Q: What does HSE12 give for TaHfTeSSe2 (Pm, monoclinic) (under biaxial strain of -1.2% in the (001) plane)?
A: The computed energy gap is 0.00 eV.

Task: estimate the PBEsol result for Ga4AlNP4 (P1, triclinic).
Answer: computed energy gap 1.52 eV

Q: What does PBEsol give for epsilon-FeSi (P213, cubic) (under biaxial strain of -1.5% in the (110) plane) (remark: doubtful: the gap is so narrow that the bands may be crossed or inverted)?
A: The computed energy gap is 0.08 eV.
Experimentally, unstrained FeSi (B20 (ε), P213) has a band gap of 0.05 eV.

Q: What does HSE12 give for NiSe2 (C2/m, monoclinic)?
A: The computed energy gap is 0.00 eV.

Q: What does LDA give for AlTi4Mo5 (P4/mmm)?
A: The computed energy gap is 0.00 eV.

Task: estimate the HSE06 result for MnLa2CdO6 (R3, rhombohedral) (ordering with R3 symmetry, 57% of pairs unlike).
Answer: computed energy gap 3.56 eV

Task: estimate the HSE06 result for Ir2Nb5Ta (P-4m2, tetragonal).
Answer: computed energy gap 0.00 eV

Task: estimate the evGW@r2SCAN result for RhCs3H6 (Fm-3m, cubic).
Answer: computed energy gap 5.14 eV

Task: estimate the HSE06 result for Mg2CuHg3O6 (C2/m) (remark: doubtful).
Answer: computed energy gap 1.87 eV

Q: What does WC give for BiAuCa (P63/mmc, hexagonal) (under 2 GPa)?
A: The computed energy gap is 0.00 eV.

Task: estimate the HSE06+D3 result for C7H8As2O2 (Cc, monoclinic).
Answer: computed energy gap 1.57 eV

Q: What does TASK give for Ga2Ni4La2Ca (C2/m, monoclinic)?
A: The computed energy gap is 0.00 eV.

Task: estimate the HSE06 result for Cs2RbFeF6 (I4/m) (spins alternating (110) planes).
Answer: computed energy gap 5.11 eV

Task: estimate the PBEsol result for a sheet of InTe.
Answer: computed energy gap 1.60 eV

Task: estimate the r²SCAN result for HgSnS2 (P3m1, trigonal).
Answer: computed energy gap 0.38 eV

Task: estimate the SCAN+rVV10 result for Ge3Si3N8 (R3, rhombohedral) ((0001)-plane biaxial strain: +1.5%, cell clamped out of plane).
Answer: computed energy gap 3.01 eV